Relaxed structures from a DFT study of interstitial O near the interface of Al2O3 on As-terminated In0.5Ga0.5As(001)

They can include metastable forms and reference structures, such as a clean host or a free molecule. Learned potentials proposed many of the starting structures, and made any amorphous part.

A periodic cell (Al58As56Ga24H4In24O82, charge -2), relaxed in r2SCAN:
248
Lattice="11.849 0 0 0 11.7451 0 -0.5169 -0.4714 31.2563" pbc="T T T"
As 7.983 2.114 0.148
As 0.938 0.76 0.23
As 4.184 4.726 0.178
As 8.115 7.79 0.229
As 10.645 4.835 0.322
As 0.673 6.499 0.3
H 5.277 5.76 0.398
As 9.621 9.733 0.615
As 3.456 9.376 0.686
In 11.788 2.788 1.545
In 5.734 2.949 1.625
In 5.777 8.734 1.589
Ga 2.631 11.494 1.639
Ga 8.528 0.034 1.703
Ga 2.581 5.745 1.798
Ga 9.03 5.941 1.811
In 11.742 8.56 1.784
As 4.102 1.336 3.003
As 10.064 1.41 3.094
As 7.38 4.427 3.078
As 4.145 7.175 3.162
As 7.252 10.21 3.193
As 1.405 4.158 3.26
As 1.347 10.122 3.289
As 10.135 7.318 3.46
Ga 8.658 2.844 4.563
In 5.624 11.671 4.634
Ga 2.814 2.752 4.654
In 5.68 5.701 4.667
In 11.683 5.658 4.748
Ga 2.768 8.634 4.658
Ga 8.634 8.758 4.742
In 11.541 11.614 4.655
As 1.373 1.31 6.101
As 7.281 1.377 6.072
As 9.983 4.246 6.141
As 7.242 7.236 6.131
As 4.08 10.154 6.125
As 4.125 4.211 6.166
As 1.406 7.192 6.16
As 9.991 10.188 6.204
Ga 8.607 -0.082 7.606
In 11.615 2.779 7.595
Ga 2.733 5.706 7.605
Ga 8.615 5.756 7.591
In 5.66 8.695 7.637
In 11.61 8.653 7.623
Ga 2.701 11.589 7.608
In 5.708 2.765 7.655
As 4.073 1.295 9.094
As 9.986 1.343 9.071
As 1.334 4.278 9.069
As 7.262 4.302 9.093
As 4.061 7.183 9.072
As 9.97 7.204 9.083
As 1.342 10.137 9.095
As 7.255 10.19 9.083
Ga 2.696 2.796 10.526
Ga 8.632 2.822 10.542
In 5.666 -0.144 10.628
In 11.572 -0.134 10.557
In 5.617 5.726 10.591
In 11.535 5.701 10.569
Ga 2.684 8.621 10.557
Ga 8.604 8.707 10.559
As 1.299 1.387 11.99
As 7.25 1.418 12.039
As 1.269 7.179 12.02
As 7.206 7.231 12.006
As 4.08 10.05 12.018
As 9.973 10.174 12.033
As 4.033 4.218 12.051
As 9.984 4.2 12.067
Ga 2.686 -0.149 13.335
Ga 8.538 5.703 13.422
Ga 8.658 -0.011 13.496
Ga 2.567 5.634 13.486
In 11.547 8.677 13.526
In 5.657 2.825 13.624
In 11.591 2.769 13.639
In 5.641 8.617 13.631
As 9.86 7.144 14.85
As 1.292 10.296 14.842
As 3.984 1.238 14.881
As 3.898 7.059 14.931
As 7.292 10.281 14.888
As 7.219 4.385 15.073
As 9.999 1.34 15.154
As 1.287 4.241 15.163
Ga 2.702 8.825 16.218
Ga 8.64 8.757 16.305
In 5.535 -0.198 16.432
Ga 2.601 2.488 16.536
In 11.33 5.707 16.497
Ga 8.674 2.992 16.573
In 5.436 5.678 16.616
In -0.27 -0.236 16.682
As 0.621 7.925 17.429
As 6.405 7.983 17.473
H 8.352 0.303 17.703
As 7.263 1.349 17.801
As 4.411 3.486 17.834
As 4.468 9.575 17.803
As 10.512 9.406 17.91
As 1.812 0.657 18.036
As 9.91 4.427 18.227
H 0.997 7.724 18.881
Al 2.897 4.118 19.491
O 6.826 5.922 19.72
O 9.486 11.395 19.696
O 1.491 5.121 19.84
Al 8.697 5.938 19.873
Al 6.712 7.916 19.878
O 6.735 9.723 20.077
O 10.437 6.665 20.25
O 4.519 0.485 20.293
Al 7.505 1.704 20.252
Al 1.514 1.198 20.424
Al -0.242 5.399 20.373
O 8.352 7.667 20.442
O 9.185 2.197 20.542
Al 10.324 0.844 20.582
Al 4.541 2.132 20.645
O 3.933 5.189 20.585
Al 8.258 10.543 20.553
O 2.736 2.666 20.744
O 6.19 2.839 20.7
Al 5.595 10.959 20.687
O -0.079 1.827 20.836
Al 5.573 5.756 20.894
O 7.144 0.153 21.073
O 5.412 7.529 21.149
Al 2.392 5.961 21.231
O 8.679 4.846 21.374
Al 9.879 8.036 21.391
O 2.663 7.666 21.467
O 11.166 4.209 21.607
O 0.607 6.27 21.846
O -0.25 8.884 21.803
O 9.104 9.675 21.833
O 1.356 0.126 21.866
Al 9.528 3.346 21.872
O 4.711 10.125 22.041
Al 4.165 8.398 22.08
O 10.555 0.207 22.268
O 6.327 5.135 22.43
O 4.529 2.653 22.485
Al 6.296 3.314 22.475
Al 1.075 7.881 22.486
Al 0.601 10.41 22.497
O 7.896 2.523 22.647
Al 2.882 3.281 22.728
O 2.392 4.94 22.689
Al -0.072 1.557 22.783
Al 0.527 4.669 22.846
Al 8.082 5.73 22.757
O 9.255 7.066 22.909
O 1.939 9.424 23.113
O 1.191 2.884 23.161
Al 9.756 10.558 23.219
O 10.351 2.753 23.455
Al 4.82 11.013 23.611
O 5.985 0.736 23.788
O 4.109 7.753 23.773
Al 7.639 1.349 23.924
O 8.53 -0.154 24.006
O 11.365 10.38 23.985
O 3.613 0.55 24.16
O 8.508 4.736 24.23
O 1.151 7.407 24.234
O 6.163 3.239 24.329
O 6.115 9.932 24.346
Al 4.745 1.968 24.426
O -0.279 5.072 24.418
O 0.463 1.092 24.498
O 7.102 6.753 24.503
O 8.98 9.238 24.508
O 3.253 3.22 24.622
Al 8.868 7.511 24.589
Al 2.567 8.615 24.623
Al 10.112 4.041 24.7
Al 5.36 7.149 24.847
O 3.789 9.988 24.889
Al 7.709 10.312 24.906
Al 6.759 4.828 24.974
Al 1.617 2.307 25.146
Al 0.009 -0.355 25.297
O 5.028 5.464 25.274
Al 0.68 6.205 25.445
Al 3.076 -0.288 25.704
O 7.998 1.645 25.716
Al 3.549 4.601 25.775
O 9.782 6.966 25.931
O 2.344 5.821 25.998
Al 5.333 9.832 25.991
O 1.446 10.682 25.988
O 5.022 1.968 26.246
O 2.519 1.267 26.341
O 0.96 3.428 26.281
O 9.934 3.406 26.344
O 10.593 0.211 26.439
O 5.326 8.09 26.356
O 2.299 8.383 26.387
Al 9.577 1.67 26.56
Al 6.653 2.44 26.575
O 6.926 4.207 26.632
O 7.134 10.208 26.559
O 4.473 11.088 26.918
O 0.291 6.711 27.194
O 11.206 9.323 27.293
O 3.564 3.827 27.416
Al 10.394 7.735 27.361
Al 1.211 9.531 27.392
Al 3.607 2.018 27.513
Al 2.229 6.949 27.523
Al 10.783 10.948 27.945
Al 1.16 3.57 27.988
Al 5.245 7.627 28.079
Al 9.75 3.734 28.194
Al 6.817 4.883 28.245
O 8.612 8.437 28.196
Al 7.818 10.007 28.167
O 6.981 2.049 28.263
O 9.452 1.953 28.332
O 3.906 6.503 28.258
O 6.667 6.628 28.421
O 0.602 11.13 28.433
O -0.453 4.152 28.592
O 9.146 11.151 28.573
O 1.965 2.12 28.698
O 8.512 4.915 28.698
O 1.793 5.218 28.68
O 1.865 8.447 28.723
Al 4.852 11.216 28.662
O 4.564 1.333 28.886
Al 3.675 4.845 28.937
O 10.304 6.791 28.893
O 4.781 9.148 28.855
Al 0.003 5.854 28.987
O 6.671 11.147 28.97
Al 8.062 0.833 29.092
O 5.506 4.115 29.141
Al 8.472 6.85 29.103
O 3.101 11.056 29.278
Al 1.671 0.466 29.402
Al 5.802 2.377 29.578
Al 3.137 9.292 29.645
H 9.483 9.507 30.433

A periodic cell (Al58As56Ga24H4In24O82), relaxed in r2SCAN:
248
Lattice="11.849 0 0 0 11.7451 0 -0.5169 -0.4714 31.2563" pbc="T T T"
As 0.884 0.689 0.214
As 4.129 4.695 0.238
As 8.105 7.748 0.245
As 7.975 2.047 0.267
As 10.62 4.799 0.416
H 5.239 5.71 0.46
As 0.645 6.47 0.529
As 3.425 9.305 0.643
As 9.597 9.693 0.635
In 11.78 2.715 1.561
In 5.761 8.706 1.552
Ga 2.611 11.43 1.599
Ga 8.514 -0.017 1.75
In 5.712 2.897 1.684
Ga 8.977 5.917 1.85
Ga 2.602 5.685 1.921
In 11.67 8.588 1.891
As 4.08 1.267 2.993
As 10.072 1.353 3.116
As 7.366 4.389 3.101
As 4.167 7.165 3.184
As 7.237 10.147 3.197
As 1.396 4.073 3.292
As 1.371 10.104 3.309
As 10.105 7.26 3.504
Ga 8.671 2.804 4.561
In 5.632 11.634 4.621
Ga 2.831 2.685 4.661
In 5.695 5.684 4.682
Ga 2.789 8.609 4.669
In 11.567 11.588 4.671
In 11.694 5.612 4.753
Ga 8.625 8.721 4.756
As 1.408 1.26 6.112
As 7.301 1.331 6.053
As 4.149 4.164 6.144
As 10.003 4.198 6.135
As 1.431 7.147 6.143
As 7.265 7.194 6.145
As 4.109 10.121 6.123
As 10.014 10.145 6.189
In 5.745 2.734 7.623
In 11.658 2.747 7.567
Ga 2.772 5.662 7.571
Ga 8.655 5.715 7.572
In 11.645 8.618 7.59
In 5.697 8.669 7.621
Ga 2.743 11.549 7.6
Ga 8.644 11.627 7.573
As 10.039 1.302 9.025
As 1.392 4.229 9.036
As 4.107 7.139 9.027
As 4.124 1.263 9.068
As 7.313 4.255 9.06
As 10.022 7.16 9.05
As 1.39 10.087 9.063
As 7.309 10.153 9.053
Ga 2.758 2.759 10.49
Ga 8.701 2.779 10.476
In 5.679 5.697 10.525
In 11.61 5.665 10.505
Ga 2.752 8.582 10.498
Ga 8.667 8.668 10.502
In 11.636 11.583 10.494
In 5.728 11.574 10.574
As 1.372 1.331 11.948
As 7.263 7.203 11.947
As 7.348 1.364 11.974
As 4.117 4.193 12
As 10.056 4.165 11.992
As 1.361 7.126 11.951
As 4.151 10.013 11.953
As 10.053 10.126 11.963
Ga 2.775 -0.198 13.279
Ga 8.628 5.682 13.309
Ga 8.731 -0.093 13.409
Ga 2.683 5.631 13.417
In -0.184 8.651 13.411
In -0.195 2.734 13.54
In 5.768 2.788 13.508
In 5.717 8.608 13.558
As 9.944 7.149 14.72
As 4.132 1.195 14.769
As 1.413 10.2 14.785
As 3.986 7.078 14.896
As 7.377 10.232 14.85
As 10.098 1.243 15.042
As 1.417 4.176 15.03
As 7.309 4.393 14.972
In 11.544 5.738 16.238
Ga 8.739 8.71 16.241
Ga 8.682 2.809 16.344
Ga 2.824 8.804 16.258
Ga 2.776 2.477 16.384
In 5.599 11.478 16.366
In 5.523 5.693 16.518
In -0.14 11.451 16.554
As 0.663 7.903 17.444
As 6.588 7.911 17.531
As 9.465 4.853 17.584
As 2.039 0.552 17.736
As 7.29 1.334 17.748
As 4.538 3.538 17.701
H 8.381 0.273 17.758
As 10.563 9.415 17.85
As 4.656 9.527 17.862
H 0.934 7.537 18.89
Al 3.033 4.014 19.418
O 10.299 4.891 19.497
O 9.706 -0.112 19.806
O 1.448 4.768 19.806
O -0.047 2.221 19.85
O 7.059 5.898 19.925
Al 7.04 7.841 19.929
Al 1.493 1.191 19.979
Al -0.152 3.994 20.091
Al 8.84 5.733 20.145
Al 7.445 1.819 20.175
O 7.029 9.642 20.172
O 4.591 0.362 20.346
Al 10.395 1.3 20.434
O 2.764 2.503 20.456
O 9.075 2.515 20.522
O 3.888 5.203 20.546
O 8.88 7.543 20.479
Al 8.413 10.725 20.467
O 6.066 2.819 20.741
Al 5.714 10.851 20.652
Al 4.456 1.974 20.783
O 7.205 0.212 20.933
Al 5.569 5.745 20.867
Al 2.222 5.897 21.08
O 5.542 7.52 21.088
O 0.991 0.036 21.204
O 2.692 7.586 21.411
O 0.445 6.42 21.64
O 8.812 4.997 21.777
Al 9.858 8.348 21.786
O -0.272 8.945 21.821
O 11.31 3.799 21.863
O 9.185 10.02 21.922
Al 4.236 8.332 22.008
O 4.817 10.051 22.031
Al 9.298 3.338 22.171
O 10.449 1.132 22.269
Al 0.669 10.489 22.297
O 6.241 5.132 22.433
Al 1.123 7.936 22.363
O 4.367 2.695 22.506
Al 6.157 3.33 22.504
O 2.101 4.884 22.589
O 7.776 2.537 22.706
Al 0.291 5.098 22.768
Al 2.8 3.358 22.993
Al 7.886 5.94 22.99
O 1.946 9.506 23.001
Al 9.811 11.303 22.968
O 9.272 7.228 23.071
Al 11.434 2.214 23.354
O 1.328 2.545 23.432
Al 4.84 11 23.599
O 4.122 7.759 23.721
O 11.373 10.893 23.676
O 5.911 0.773 23.77
O 10.036 3.199 23.862
O 8.518 0.001 24.037
Al 7.497 1.465 24.077
O 1.266 7.398 24.077
O 3.561 0.543 24.155
O 7.064 7.107 24.265
O 6.076 3.177 24.35
O -0.319 5.26 24.419
O 6.184 10.036 24.391
Al 4.667 1.939 24.523
O 8.234 4.929 24.47
Al 2.604 8.652 24.542
O 3.306 3.339 24.745
Al 5.385 7.225 24.826
Al 8.799 7.621 24.755
O 3.804 10.003 24.85
O 9.082 9.28 24.925
O -0.073 1.489 24.987
Al 7.802 10.384 24.995
Al 9.924 4.589 25.092
Al 6.635 4.629 25.173
Al -0.16 -0.222 25.304
Al 1.51 2.384 25.313
O 5.107 5.529 25.341
Al 0.85 6.247 25.359
Al 3.02 -0.293 25.687
O 7.935 1.697 25.835
O 1.317 10.752 25.847
Al 3.617 4.661 25.922
O 2.471 5.929 25.986
O 9.666 6.654 25.952
Al 5.362 9.894 26.013
O 2.471 1.289 26.34
O 4.979 1.93 26.329
O 2.252 8.466 26.306
O 1.008 3.65 26.358
O 5.333 8.135 26.353
O 10.351 0.086 26.468
O 9.855 3.557 26.547
Al 9.592 1.747 26.597
O 7.097 10.33 26.624
Al 6.592 2.314 26.823
O 6.788 4.083 26.814
O 4.394 11.094 26.921
O 0.318 6.773 26.96
Al 10.547 7.535 27.273
O 11.142 9.235 27.256
Al 1.127 9.562 27.305
O 3.556 3.854 27.527
Al 2.163 7.017 27.516
Al 3.527 2.024 27.597
Al 10.658 10.835 27.944
Al 1.116 3.64 28.078
Al 5.212 7.634 28.078
O 8.489 8.408 28.241
Al 7.743 9.99 28.238
O 3.847 6.53 28.277
O 0.509 11.12 28.337
O 9.422 1.922 28.39
Al 9.707 3.711 28.39
Al 6.758 4.853 28.4
O 6.596 6.594 28.445
O 6.942 2.003 28.48
O 1.892 2.118 28.689
O 1.789 8.476 28.652
O 9.094 11.082 28.713
Al 4.785 11.197 28.685
O -0.475 4.094 28.778
O 8.462 4.92 28.815
O 1.7 5.298 28.754
O 4.713 9.16 28.834
O 4.499 1.322 28.946
O 10.356 6.739 28.87
Al 3.63 4.9 29.038
O 6.594 11.125 29.047
Al 8.457 6.849 29.113
Al 8.048 0.772 29.223
O 3.005 11.048 29.245
O 5.454 4.093 29.292
Al 1.565 0.435 29.372
Al -0.06 5.739 29.386
Al 3.058 9.286 29.608
Al 5.708 2.343 29.746
H 9.514 9.429 30.465

A periodic cell (Al58As56Ga24H4In24O82), relaxed in r2SCAN:
248
Lattice="11.849 0 0 0 11.7451 0 -0.5169 -0.4714 31.2563" pbc="T T T"
As 0.866 0.718 0.245
As 7.971 2.13 0.207
As 4.125 4.755 0.236
As 8.113 7.785 0.277
As 10.615 4.869 0.427
H 5.218 5.792 0.437
As 0.644 6.525 0.508
As 9.596 9.751 0.641
As 3.444 9.408 0.697
In 5.806 8.782 1.523
In 11.772 2.774 1.558
In 5.724 2.961 1.627
Ga 8.51 0.059 1.719
Ga 2.603 11.522 1.657
Ga 2.583 5.738 1.902
Ga 8.982 5.976 1.884
In 11.682 8.643 1.875
As 4.095 1.352 3.003
As 10.049 1.43 3.115
As 7.355 4.443 3.099
As 4.135 7.249 3.147
As 7.24 10.224 3.2
As 1.387 4.133 3.293
As 1.35 10.166 3.334
As 10.121 7.332 3.52
In 5.625 -0.054 4.626
Ga 8.653 2.868 4.575
Ga 2.825 2.756 4.664
In 5.682 5.76 4.656
Ga 2.778 8.666 4.679
In 11.54 11.664 4.674
In 11.692 5.668 4.764
Ga 8.624 8.792 4.757
As 1.398 1.329 6.116
As 7.293 1.383 6.066
As 4.146 4.242 6.14
As 7.255 7.253 6.136
As 4.104 10.176 6.133
As 9.997 4.253 6.15
As 1.431 7.199 6.16
As 10.004 10.21 6.202
Ga 8.633 -0.063 7.595
In 5.736 2.8 7.621
In 11.651 2.804 7.594
Ga 2.772 5.721 7.595
Ga 8.64 5.773 7.58
In 5.692 8.718 7.635
In 11.637 8.676 7.591
Ga 2.732 11.61 7.601
As 4.116 1.323 9.063
As 10.034 1.343 9.052
As 1.396 4.288 9.063
As 7.302 4.306 9.067
As 4.116 7.184 9.06
As 10.013 7.22 9.051
As 1.383 10.143 9.065
As 7.307 10.191 9.075
In 11.621 -0.139 10.524
Ga 2.768 2.81 10.511
Ga 8.688 2.829 10.489
In 11.592 5.73 10.518
Ga 2.736 8.643 10.506
Ga 8.665 8.704 10.538
In 5.716 -0.113 10.574
In 5.683 5.732 10.571
As 1.367 1.375 11.947
As 7.321 1.414 11.983
As 4.125 4.214 12.04
As 10.049 4.213 11.99
As 1.341 7.207 11.965
As 7.296 7.213 11.985
As 4.164 10.044 11.955
As 10.051 10.155 12.018
Ga 2.776 -0.148 13.26
Ga 8.7 -0.038 13.428
Ga 2.665 5.687 13.394
Ga 8.647 5.683 13.387
In -0.205 2.781 13.531
In 11.608 8.646 13.518
In 5.805 2.84 13.594
In 5.74 8.633 13.565
As 4.151 1.171 14.771
As 4.009 7.086 14.848
As 1.484 10.215 14.79
As 9.956 7.096 14.861
As 7.401 10.235 14.861
As 10.039 1.361 15.036
As 1.337 4.301 14.994
As 7.364 4.392 15.058
Ga 2.78 2.668 16.201
Ga 2.875 8.78 16.238
Ga 8.714 8.697 16.305
In 11.528 11.427 16.436
In 5.648 11.476 16.395
In 5.502 5.691 16.505
In 11.503 5.733 16.499
Ga 8.751 2.944 16.578
As 0.76 7.935 17.44
As 1.715 0.88 17.501
As 4.597 3.467 17.547
As 6.54 7.895 17.537
H 8.454 0.264 17.766
As 7.332 1.295 17.771
As 4.644 9.505 17.828
As 10.627 9.414 17.858
As 10.092 4.447 18.268
H 1.077 7.693 18.898
Al 3.161 3.963 19.343
O 0.119 1.967 19.791
O 9.768 11.386 19.847
Al 0.037 3.761 19.902
O 1.603 4.644 19.857
Al 7.008 7.818 19.948
Al 1.658 1.033 19.998
O 7.133 5.888 19.975
Al 7.468 1.679 20.213
O 4.082 5.244 20.195
Al 8.991 5.804 20.167
O 8.771 7.676 20.208
O 6.981 9.627 20.153
O 4.645 0.27 20.315
O 2.917 2.369 20.303
Al 10.488 1.089 20.395
O 9.115 2.281 20.367
Al 8.462 10.564 20.596
O 6.103 2.7 20.768
Al 5.777 10.812 20.756
Al 4.518 1.854 20.873
Al 5.638 5.712 20.894
O 1.106 -0.15 21.143
O 7.274 0.11 21.053
O 10.553 6.339 21.064
Al 2.581 5.825 21.197
O 5.607 7.487 21.186
O 2.828 7.634 21.34
Al 9.966 7.99 21.52
O 11.312 3.766 21.623
O 8.836 4.645 21.646
O -0.177 8.748 21.794
O 9.216 9.658 21.925
Al 9.445 2.967 22.048
O 1.027 6.133 22.008
O 10.604 1.319 22.133
Al 4.292 8.319 22.076
O 4.856 10.047 22.108
Al 11.364 5.404 22.324
Al 0.627 10.351 22.255
O 6.323 5.024 22.427
Al 1.302 7.849 22.387
Al 6.238 3.227 22.545
O 4.445 2.533 22.581
O 3.366 5.136 22.594
O 7.841 2.372 22.708
Al 7.997 5.612 22.825
O 8.981 7.102 22.985
O 1.992 9.514 22.994
Al -0.179 2.303 23.128
Al 3.044 3.577 23.057
O 1.441 2.988 23.3
Al 9.643 10.286 23.468
O 11.322 10.69 23.688
Al 4.807 10.979 23.671
O 10.195 3.09 23.792
O 4.074 7.816 23.8
O 5.968 0.697 23.893
Al 7.62 1.269 24.038
O 8.525 -0.239 24.081
O 3.583 0.559 24.203
O 11.284 5.433 24.207
O 1.192 7.554 24.171
O 6.103 3.238 24.392
O 8.319 4.838 24.404
Al 4.724 1.941 24.538
O 6.089 9.918 24.463
O 0.333 1.358 24.589
O 6.912 6.805 24.624
Al 2.54 8.717 24.596
Al 8.621 7.418 24.715
O 8.936 9.167 24.702
O 3.34 3.289 24.823
Al 9.965 4.403 24.938
O 3.753 10.037 24.926
Al 5.214 7.178 24.953
Al 6.627 4.855 25.099
Al 7.649 10.295 25.075
Al -0.061 -0.189 25.17
Al 1.635 2.437 25.187
Al 0.723 6.244 25.23
O 4.965 5.499 25.445
Al 3.001 -0.248 25.73
O 7.97 1.659 25.784
Al 3.517 4.661 25.945
O 1.322 10.742 25.866
O 2.332 5.894 25.953
O 9.509 6.819 26.06
Al 5.246 9.858 26.088
O 0.916 3.592 26.274
O 10.497 0.237 26.369
O 2.455 1.318 26.368
O 4.983 1.96 26.359
O 5.206 8.129 26.448
O 2.268 8.485 26.38
O 9.862 3.552 26.492
Al 9.573 1.773 26.582
Al 6.615 2.442 26.662
O 6.851 4.201 26.738
O 7.038 10.232 26.693
O 0.243 6.79 26.883
O 4.363 11.117 26.988
O 11.091 9.296 27.206
Al 10.524 7.582 27.264
Al 1.098 9.571 27.314
Al 2.077 7.002 27.473
Al 3.524 2.029 27.597
O 3.432 3.852 27.553
Al 10.66 10.92 27.852
Al 1.086 3.636 28.002
Al 5.15 7.641 28.153
Al 9.682 3.767 28.315
Al 6.739 4.899 28.343
O 3.781 6.538 28.293
Al 7.704 10.027 28.313
O 9.405 1.976 28.369
O 6.923 2.061 28.351
O 8.446 8.479 28.401
O 0.481 11.135 28.359
O 6.564 6.632 28.501
O 9.067 11.176 28.577
O 1.836 2.132 28.704
O 11.341 4.113 28.739
O 1.637 5.323 28.717
O 1.7 8.47 28.691
Al 4.748 11.226 28.741
O 8.441 4.951 28.81
O 10.342 6.781 28.874
O 4.668 9.173 28.916
O 4.467 1.345 28.98
Al 3.572 4.914 29.028
Al 8.027 0.858 29.129
Al 8.44 6.869 29.118
O 6.57 11.185 29.085
O 5.423 4.122 29.225
Al -0.091 5.753 29.35
O 2.963 11.064 29.296
Al 1.529 0.464 29.372
Al 5.725 2.384 29.641
Al 2.985 9.292 29.615
H 9.493 9.483 30.464

A periodic cell (Al58As56Ga24H4In24O82, charge -1, net moment 1 μB), relaxed in r2SCAN:
248
Lattice="11.849 0 0 0 11.7451 0 -0.5169 -0.4714 31.2563" pbc="T T T"
As 0.896 0.723 0.239
As 7.96 2.138 0.175
As 4.157 4.74 0.237
As 8.105 7.757 0.28
As 10.63 4.832 0.411
H 5.255 5.769 0.452
As 0.658 6.494 0.503
As 9.599 9.718 0.64
As 3.428 9.339 0.669
In 11.789 2.753 1.56
In 5.737 2.931 1.63
In 5.773 8.731 1.556
Ga 2.625 11.467 1.617
Ga 8.516 0.033 1.702
Ga 2.61 5.72 1.904
Ga 8.993 5.936 1.869
In 11.691 8.604 1.875
As 4.111 1.305 2.991
As 10.064 1.39 3.104
As 7.374 4.401 3.109
As 4.173 7.19 3.19
As 7.252 10.187 3.19
As 1.413 4.106 3.292
As 1.376 10.124 3.317
As 10.131 7.286 3.513
Ga 8.673 2.821 4.572
In 5.644 11.655 4.622
Ga 2.844 2.706 4.652
In 5.701 5.7 4.679
Ga 2.796 8.628 4.677
Ga 8.635 8.745 4.749
In 11.558 11.61 4.656
In 11.709 5.629 4.763
As 1.415 1.274 6.104
As 7.314 1.338 6.072
As 4.163 4.174 6.149
As 7.279 7.207 6.146
As 4.126 10.134 6.135
As 10.019 4.208 6.15
As 1.449 7.157 6.161
As 10.024 10.16 6.193
In 5.754 2.742 7.632
In 11.672 2.748 7.582
Ga 2.79 5.663 7.582
Ga 8.664 5.725 7.582
In 11.653 8.628 7.593
In 5.711 8.671 7.634
Ga 2.748 11.563 7.599
Ga 8.655 11.627 7.589
As 10.057 1.293 9.047
As 4.132 7.126 9.049
As 4.133 1.267 9.077
As 1.414 4.227 9.055
As 7.323 4.257 9.075
As 10.037 7.168 9.063
As 1.401 10.094 9.069
As 7.331 10.143 9.077
Ga 2.78 2.758 10.517
Ga 8.71 2.773 10.488
In 11.623 5.665 10.512
Ga 2.759 8.574 10.493
Ga 8.686 8.656 10.541
In 11.64 11.562 10.525
In 5.697 5.684 10.568
In 5.738 11.572 10.578
As 4.179 9.979 11.941
As 1.385 1.32 11.963
As 7.351 1.359 11.989
As 10.075 4.156 11.994
As 1.359 7.14 11.963
As 7.31 7.164 11.991
As 10.075 10.108 12.025
As 4.134 4.174 12.052
Ga 2.792 11.506 13.247
Ga 8.724 -0.091 13.441
Ga 2.682 5.648 13.422
Ga 8.669 5.632 13.378
In -0.188 2.727 13.545
In -0.197 8.591 13.499
In 5.815 2.783 13.578
In 5.749 8.586 13.565
As 4.16 1.107 14.74
As 9.956 7.079 14.845
As 1.474 10.161 14.797
As 4.023 7.06 14.891
As 7.405 10.193 14.873
As 1.347 4.249 15.025
As 7.362 4.36 15.045
As 10.072 1.294 15.069
Ga 2.838 2.601 16.169
Ga 8.732 8.674 16.32
Ga 2.884 8.756 16.278
In -0.24 11.359 16.437
In 5.658 11.449 16.399
Ga 8.714 2.868 16.521
In 5.529 5.671 16.546
In 11.495 5.729 16.475
As 4.633 3.419 17.519
As 0.756 7.905 17.478
As 1.77 0.86 17.588
As 6.607 7.861 17.613
H 8.45 0.244 17.809
As 7.32 1.27 17.799
As 10.626 9.387 17.891
As 4.696 9.481 17.882
As 10.044 4.422 18.236
H 1.059 7.621 18.931
Al 3.125 4.041 19.208
O 0.086 1.988 19.768
O 1.537 4.688 19.784
Al -0.004 3.781 19.883
O 3.965 5.465 19.868
O 9.754 11.359 19.9
Al 1.679 1.15 20.045
Al 8.639 5.564 19.981
O 6.881 5.812 19.999
Al 6.946 7.714 20.081
Al 7.443 1.668 20.253
O 2.932 2.489 20.296
O 7.004 9.521 20.271
O 4.647 0.309 20.369
Al 10.469 1.087 20.373
O 9.101 2.283 20.357
O 8.854 7.321 20.409
Al 8.455 10.53 20.659
Al 5.733 10.767 20.744
O 6.099 2.735 20.791
Al 4.497 1.902 20.92
O 7.244 0.071 21.038
Al 5.386 5.646 21.071
Al 2.662 5.751 21.126
O 5.458 7.463 21.241
O 1.208 0.015 21.258
O 2.565 7.51 21.435
O 8.969 4.721 21.531
O 11.321 3.803 21.597
Al 10.074 7.926 21.661
O -0.217 9.063 21.703
O -0.358 6.705 21.82
Al 9.506 2.998 22.017
O 9.172 9.576 21.97
O 10.606 1.309 22.111
Al 4.116 8.303 22.087
O 4.758 10.018 22.085
O 4.027 5.037 22.177
Al 0.674 10.492 22.293
Al 1.014 7.902 22.355
O 1.693 5.12 22.512
O 6.512 5.056 22.506
O 4.42 2.562 22.613
Al 6.247 3.273 22.562
Al -0.043 5.186 22.615
O 7.878 2.412 22.679
Al 8.173 5.608 22.804
Al 2.95 3.811 22.949
O 1.952 9.492 23.001
O 9.113 7.085 23.062
Al -0.156 2.186 23.162
O 1.526 2.722 23.261
Al 9.662 10.29 23.468
Al 4.78 10.984 23.64
O 10.25 3.123 23.733
O 11.328 10.76 23.732
O 5.952 0.711 23.828
O 4.019 7.773 23.805
O 8.507 -0.239 24.034
Al 7.605 1.281 23.995
O 1.133 7.473 24.112
O 3.571 0.55 24.176
Al 4.67 1.988 24.438
O 6.148 3.232 24.396
O 8.407 4.863 24.409
O 11.412 5.312 24.389
O 6.07 9.926 24.436
Al 2.508 8.676 24.563
O 0.217 1.428 24.74
O 3.305 3.439 24.73
O 6.956 6.855 24.687
O 8.956 9.186 24.722
Al 8.668 7.428 24.765
Al 5.236 7.206 24.938
O 3.725 10.023 24.907
Al 10.013 4.348 24.971
Al 6.666 4.901 25.024
Al 7.639 10.298 25.047
Al 1.652 2.47 25.148
Al -0.09 -0.162 25.246
Al 0.762 6.246 25.338
O 4.988 5.518 25.384
Al 2.998 -0.233 25.703
O 7.971 1.654 25.747
Al 3.549 4.697 25.947
O 1.318 10.79 25.899
O 2.395 5.965 25.993
O 9.568 6.842 26.101
Al 5.227 9.868 26.064
O 2.474 1.359 26.314
O 4.952 2.01 26.28
O 0.992 3.651 26.263
O 2.188 8.493 26.335
O 10.442 0.19 26.419
O 5.17 8.144 26.438
O 9.88 3.497 26.506
Al 9.542 1.736 26.609
Al 6.596 2.486 26.566
O 6.867 4.242 26.682
O 7.03 10.223 26.669
O 0.275 6.781 26.99
O 4.361 11.142 26.954
Al 10.543 7.597 27.325
O 11.11 9.301 27.255
Al 1.106 9.607 27.326
Al 3.539 2.058 27.549
O 3.477 3.88 27.543
Al 2.119 7.05 27.51
Al 10.653 10.913 27.912
Al 1.113 3.654 27.992
Al 5.173 7.665 28.15
O 6.919 2.077 28.267
Al 9.693 3.75 28.332
Al 6.761 4.917 28.294
O 3.802 6.569 28.323
Al 7.698 10.03 28.296
O 9.398 1.963 28.394
O 8.457 8.488 28.403
O 0.484 11.16 28.377
O 6.584 6.649 28.473
O 9.053 11.171 28.609
O 1.856 2.143 28.673
O 11.358 4.126 28.711
O 1.677 5.309 28.747
O 1.761 8.521 28.68
Al 4.756 11.263 28.705
O 8.456 4.954 28.786
O 4.483 1.377 28.93
O 10.345 6.794 28.923
O 4.701 9.21 28.894
Al 3.597 4.927 29.034
O 6.569 11.213 29.047
Al 7.993 0.864 29.107
Al 8.444 6.875 29.129
O 5.454 4.152 29.204
Al -0.066 5.759 29.334
O 2.988 11.099 29.285
Al 1.549 0.49 29.372
Al 5.748 2.41 29.586
Al 3.032 9.333 29.63
H 9.502 9.441 30.464
